SnInMg$_{14}$ (No. 123) by r2SCAN+rVV10+SOC => density of states within about 0.4 eV of the Fermi level 0.386 states/eV per atom
Ti2Rh (I4/mmm), Si substituting for Ti, 1 in 18 by DFT (r2SCAN) => density of states within about 0.4 eV of the Fermi level 0.585 states/eV per atom
Sn5Ge6Si5 (P3m1), neutral Sn vacancy (next to 3 Ge and 1 Si), 64-atom cell by DFT (r2SCAN) => density of states within about 0.4 eV of the Fermi level 0.135 states/eV per atom
Ni$_{5}$SbGe$_{2}$S$_{8}$ (No. 119), far pair by r2SCAN+SOC => density of states within about 0.4 eV of the Fermi level 0.676 states/eV per atom
Mn$_{3}$WTi$_{2}$ (No. 123) by DFT (PBEsol) (remark: doubtful: the average over energy may be far from the value at the Fermi level itself, and can even change the other way) => density of states within about 0.4 eV of the Fermi level 0.673 states/eV per atom
Ta$_{2}$Zr (No. 194) by hybrid DFT (HSE06) => density of states within about 0.4 eV of the Fermi level 1.288 states/eV per atom
AlPtRh$_{2}$ (No. 119) by hybrid DFT (HSE06) => density of states within about 0.4 eV of the Fermi level 0.751 states/eV per atom
Pd$_{2}$Rh$_{7}$Ni (No. 5) by hybrid DFT (HSE06) (remark: doubtful: the cell isn't fully relaxed) => density of states within about 0.4 eV of the Fermi level 0.592 states/eV per atom, spin polarisation near the Fermi level -51.58 %, largest spin moment on one atom 1.488 μB, energy of mixing from Rh4Pd and Ni4Pd in the Immm structure -55.61 meV/atom
CuAlNi$_{6}$ (No. 12) by N12 => density of states within about 0.4 eV of the Fermi level 1.307 states/eV per atom, spin polarisation near the Fermi level -19.98 %, largest spin moment on one atom 0.248 μB
Ba3Ca (C2/m), neutral Ca-on-Ba antisite (site 1 of 3), 32-atom cell by HSE03 => density of states within about 0.4 eV of the Fermi level 1.498 states/eV per atom
Al$_{4}$Ti$_{2}$Sc (No. 139) by AM05 => density of states within about 0.4 eV of the Fermi level 0.912 states/eV per atom
AuCo$_{2}$S$_{4}$ (No. 141), neutral S vacancy defect (v$_{S}$), 28-atom cell by optB88-vdW => density of states within about 0.4 eV of the Fermi level 0.480 states/eV per atom
In$_{3}$AuCa$_{3}$Ge$_{2}$ (No. 189) by optB88-vdW => density of states within about 0.4 eV of the Fermi level 0.238 states/eV per atom
In$_{2}$Zn$_{2}$Au$_{4}$Ca$_{3}$ (No. 164) by SG4 => density of states within about 0.4 eV of the Fermi level 0.476 states/eV per atom
Sr2Au4Ge3As (P-4m2), neutral Au vacancy (site 1 of 3), 30-atom cell by rev-vdW-DF2 => density of states within about 0.4 eV of the Fermi level 0.394 states/eV per atom
RuNiCaGe$_{2}$ (No. 119), Cu dopant on a Ru site (Cu$_{Ru}$), 1 in 5 by DFT (PBEsol) => density of states within about 0.4 eV of the Fermi level 0.492 states/eV per atom
V3CrPt12 (Im-3m) by DFT (LDA) => density of states within about 0.4 eV of the Fermi level 0.981 states/eV per atom, spin polarisation near the Fermi level 55.55 %, shear modulus (Hill average) 131.6 GPa, Young's modulus (Hill average) 343.2 GPa, highest zone-centre vibration of the computed cell 222.8 cm⁻¹, largest spin moment on one atom 3.003 μB
ZrTiTa2Si8 (Pmm2), Hf substituting for Ta (site 2 of 2), 1 in 8 by DFT (r2SCAN) => density of states within about 0.4 eV of the Fermi level 0.365 states/eV per atom
Zn$_{3}$Cu$_{2}$Hf$_{3}$ (No. 189) by hybrid DFT (HSE06) => density of states within about 0.4 eV of the Fermi level 0.622 states/eV per atom
GdFeSi (P4/nmm) by DFT (PBEsol) => density of states within about 0.4 eV of the Fermi level 0.924 states/eV per atom, spin polarisation near the Fermi level -5.13 %, largest spin moment on one atom 7.061 μB
BiSn$_{2}$Cu$_{3}$ (No. 194), Ge dopant on a Sn site (Ge$_{Sn}$), 1 in 12 by SG4 => density of states within about 0.4 eV of the Fermi level 0.399 states/eV per atom
NbRuCo4 (F-43m), Zr substituting for Nb, 1 in 4 by hybrid DFT (HSE06) => density of states within about 0.4 eV of the Fermi level 0.500 states/eV per atom, spin polarisation near the Fermi level -41.49 %, net spin moment of the cell 35.69 μB, largest spin moment on one atom 2.159 μB
Sn3GeTe4 (Amm2) by revTPSS => density of states within about 0.4 eV of the Fermi level 0.261 states/eV per atom
Rh2CuAgAl8 (P-1), neutral Cu-on-Al antisite (site 2 of 4), 24-atom cell by HSE12s => density of states within about 0.4 eV of the Fermi level 0.193 states/eV per atom